{"formula": "fluorinated m-HfO2(-111) at a coverage of 18.3 F atoms nm⁻²", "case": "surface Hf atom (bonded to 4 F and 4 O; 2.2 Å below the adsorbate-free surface's top heavy atom) beside intact adsorbed trisilylamine, coverage = 0.76/nm2", "xc": "r²SCAN ΔSCF on r²SCAN+rVV10 geometries", "remark": "its lab check passed, but had no case like this; the surface is metastable, as it has a lower form; a bond of the surface opens; less sure for a transition metal in a compound", "ΔEB(Hf 4f7/2) relative to the substrate line [eV]": 1.00, "Hf 4f7/2 BE shift from the substrate line (initial-state part only) [eV]": 0.71, "core-hole screening contribution to the Hf 4f7/2 BE shift relative to the substrate signal [eV]": 0.29}
{"formula": "SiO2 (amorphous, 4.1 surface F per nm²)", "case": "Hf atom (bonded to 3 N and 5 C, and to O of the surface) of intact adsorbed HfCp(NMe2)3, coverage = 0.69/nm2", "xc": "HSE06 ΔSCF on r²SCAN+rVV10 geometries", "remark": "not checked against measurements; one small patch, and a learned potential made the glass; the surface is metastable, as it has a lower form; less sure for a transition metal in a compound", "shift in Hf 4f7/2 binding energy from that of Hf bound to 3 N and 5 C in tris(dimethylamido)cyclopentadienylhafnium vapour [eV]": 1.22}
{"formula": "OH/H2O-terminated AlN(0001) (3:1, one adsorbate on each top Al atom)", "case": "Hf atom (bonded to 4 N, and to O of the surface) of intact adsorbed Hf(NMe2)4, coverage = 1.00/nm2", "xc": "PBEsol ΔSCF on r²SCAN+rVV10 geometries", "remark": "not checked against measurements; the slab has an unscreened polarization field; the surface is metastable, as it has a lower form; at best metastable, as a reacted form is lower; less sure for a transition metal in a compound", "shift of the Hf 4f7/2 core-electron binding energy (CEBE) from that of Hf bonded to 4 N in an isolated Hf(NMe2)4 molecule [eV]": 0.03}
{"formula": "clean Ru(0001) surface", "case": "Hf atom (bonded to O and 7 C, and to 3 Ru of the surface) of intact adsorbed Hf(MeCp)2Me(OMe), coverage = 0.63/nm2", "xc": "r²SCAN ΔSCF on r²SCAN+rVV10 geometries", "remark": "not checked against measurements; partly dissociated, with a bond stretched by over 18%; at best metastable, as a reacted form is lower; less sure for a transition metal in a compound", "core-level Hf 4f7/2 binding-energy shift (relative to Hf bonded to O and 11 C in gaseous Hf(MeCp)2Me(OMe), after adding the adsorbate-free surface's work function) [eV]": -0.26, "initial-state part of the Hf 4f7/2 shift (relative to Hf bonded to O and 11 C in gaseous Hf(MeCp)2Me(OMe), after adding the adsorbate-free surface's work function) [eV]": 2.09, "final-state (screening) part of the Hf 4f7/2 shift (relative to Hf bonded to O and 11 C in gaseous Hf(MeCp)2Me(OMe), after adding the adsorbate-free surface's work function) [eV]": -2.35}